Simulation summary

LDA gives ScGe2GaTe5 (P3m1, no. 156) (+1% isotropic strain within the (0001) plane) a computed band gap of 0.00 eV. PBE predicts that Sn3Ge7 (R3m, no. 160) (+2.25% isotropic strain within the (0001) plane) has an average volume per atom of 28.6 A^3/atom. GFN1-xTB (tight binding) gives willemite-II Si3N4 (I-43d) (-0.5% biaxial strain in the (111) plane) (remark: doubtful) a direction-averaged hole mass mh (harmonic mean) of 2.230 m_0. SevenNet-l3i5+D3(BJ) (machine-learned potential) gives Ge2CO6 (C2, no. 5) (-1.6% isotropic strain within the (001) plane) an E_strain of 2.038 meV atom⁻¹ and a mean in-plane stress (negative in compression) of -1.814 GPa. PBEsol gives Sr2BiTaO6 (P4/mmm, no. 123) a N(E) within ~0.2 eV of EF of 0.108 states/eV per atom. MACE-MPA-0 (machine-learned potential) gives LaLuAl2O6 (Pmma, no. 51) (Pmma ordering, 33% unlike pairs) an average volume per atom of 10.7 A^3/atom. RPBE gives TaNbWC3 (P-6) (remark: doubtful) a N(E) within ~0.4 eV of EF of 0.460 states/eV per atom. MACE-MPA-0 (machine-learned potential) predicts that Tl2SiBrI5 (I4mm, no. 107) (remark: without LO-TO splitting) has a highest optical phonon frequency at Γ of 284 cm^-1.